DFT results

Formula  System  Functional  Remark  Result
Al0.75Sc0.25N, layered hexagonal, buckling suppressed by constraint, La dopant on 8.33% of cation sites  wz (0001) in-plane lattice, ε∥ = +1%, 1 SQS, Al32Sc12La4N48  DFT-PBEsol  the same calculation in HSE06 missed its lab check  calculated electronic band gap (counting any defect levels) 1.41 eV
HfO2 (polar orthorhombic Pca2₁) doped with Ba on 3.12% of the cation sublattice and charge-balanced by vacancies on 1.56% of O sites  (111)-oriented film at -2% epitaxial strain, biaxial, one Hf31BaO63 special quasirandom structure, uniform switching in which polar layers become spacers and vice versa  HSE06 on r2SCAN+rVV10 geometries  -  calculated electronic band gap (at the transition state) 5.72 eV
layered hexagonal (held flat) GaN with Zn on 12.5% of the cation sites and Zr on 12.5% of the cation sites  stress-free, one quasi-random Ga36Zn6Zr6N48 cell  HSE06 on r2SCAN+rVV10 geometries  this method missed its lab check  calculated electronic band gap (counting any defect levels) 2.23 eV
polar orthorhombic (Pca21) ZrO2 with Pb on 3.12% of the cation sites and compensating vacancies on 1.56% of the O sites  stress-free, one quasi-random Zr31PbO63 cell, lowest unconstrained path found for polarization reversal in 32 formula units  HSE06 on r2SCAN+rVV10 geometries  -  calculated electronic band gap (at the transition state) 4.20 eV
vacancy-compensated Ca-doped HfO2 (monoclinic, P21/c) with 3.12% Ca on cation sites and 1.56% vacancies on O sites  on a (111) polar-phase template at +1% epitaxial strain, in its own energetically favored orientation, one Hf31CaO63 quasirandom configuration  DFT-r2SCAN  not checked against measurements  calculated electronic band gap (counting any defect levels) 4.20 eV
180° ferroelectric domain wall parallel to (100) in the polar orthorhombic (Pca2_1) phase of ZrO2  wall preserving the tetragonal pattern and polar-layer alignment, Δa/a = 0% and Δb/b = +1.5% at right angles to the polar axis  HSE06 on r2SCAN+rVV10 geometries  not checked against measurements  calculated electronic band gap (of a single domain, on the supercell's k-mesh) 5.53 eV; calculated electronic band gap (with the walls, on the supercell's k-mesh) 5.44 eV; valence band maximum relative to that of a single domain 0.01 eV; CBM relative to the single-domain CBM -0.09 eV
polar orthorhombic (Pca21) HfO2 with Ce on 6.25% of the cation sites  (111) film at 0% biaxial strain, one quasi-random Hf30Ce2O64 cell, lowest unconstrained path found for polarization reversal in 32 formula units  HSE06 on r2SCAN+rVV10 geometries  -  calculated electronic band gap (at the transition state) 3.93 eV
B-doped wurtzite Al0.75Sc0.25N with B on 12.5% of cation sites  unstressed, disorder represented by a single Al30Sc12B6N48 quasirandom cell  DFT-HSE06  this method missed its lab check  calculated electronic band gap (counting any defect levels) 3.30 eV
antipolar orthorhombic (Pbca) Hf0.5Zr0.5O2 with Ga on 3.12% of the cation sites and F on 1.56% of the anion sites  stress-free, one quasi-random Zr16Hf15GaO63F cell  HSE06 on r2SCAN+rVV10 geometries  not checked against measurements  calculated electronic band gap (counting any defect levels) 5.58 eV
m-phase Hf0.5Zr0.5O2 (P21/c) containing indium at 3.12% and tantalum at 3.12% of all cations  unstressed, disorder represented by a single Hf15Zr15InTaO64 quasirandom cell  DFT (LDA)  not checked against measurements  calculated electronic band gap (counting any defect levels) 3.57 eV
zinc blende Ga0.75Sc0.25N doped with 12.5% Gd on the cation sites  unstressed, disorder represented by a single Ga30Sc12Gd6N48 quasirandom cell  HSE06 on r2SCAN+rVV10 geometries  this method missed its lab check; 4f levels left out  calculated electronic band gap (counting any defect levels) 3.27 eV
layered hexagonal (held flat) AlN with B on 16.7% of the cation sites  clamped to the wurtzite phase's (0001) plane at -2% biaxial strain, one quasi-random Al40B8N48 cell  HSE06 on r2SCAN+rVV10 geometries  this method missed its lab check  calculated electronic band gap (counting any defect levels) 4.45 eV